Computed values

vacuum-separated HfO2 (110) slab containing 8 cation planes and constructed from the non-centrosymmetric orthorhombic structure (space group Pca2_1), c-axis polarization, 3 HF added to each side of the slab, in-plane cell area 36 Å² by r2SCAN+rVV10 (remark: not checked against measurements) => mean bond length of OH bound to 3 cations (at the surface) 2.26 Å, mean Bader charge of OH bound to 3 cations (at the surface) -0.67 e, mean bond length of H2O bound to 1 cation (at the surface) 2.22 Å, mean Bader charge of H2O bound to 1 cation (at the surface) 0.06 e
vacuum-separated Hf0.5Zr0.5O2 (101) slab containing 8 cation planes and constructed from the non-centrosymmetric orthorhombic structure (space group Pca2_1), polar axis along c, alternating Hf and Zr planes, 4 H2O adsorbed on each surface and 1 H⁺ transferred from the positive to the negative surface per 37 Å² cell by r2SCAN+rVV10 (remark: not checked against measurements) => mean bond length of OH bound to 3 cations (at the polarization's positive face) 2.27 Å, mean Bader charge of OH bound to 3 cations (at the polarization's positive face) -0.69 e, mean bond length of H2O bound to 1 cation (at the polarization's positive face) 2.29 Å, mean Bader charge of H2O bound to 1 cation (at the polarization's positive face) 0.01 e
freestanding ZrO2 membrane with (100) faces and 8 cation layers, derived from the tetragonal P42/nmc polymorph, planes indexed using lattice constants 3.6, 3.6, 5.2 Å, after adsorption of 3 HF on each face of the 37 Å² cell by r2SCAN+rVV10 (remark: not checked against measurements; it may have no barrier to the lower form; sensitive to the arrangement of H; only metastable) => mean bond length of OH bound to 3 cations (at the face with the lower vacuum level) 2.28 Å, mean Bader charge of OH bound to 3 cations (at the face with the lower vacuum level) -0.68 e, mean bond length of H2O bound to 1 cation (at the face with the lower vacuum level) 2.21 Å, mean Bader charge of H2O bound to 1 cation (at the face with the lower vacuum level) 0.05 e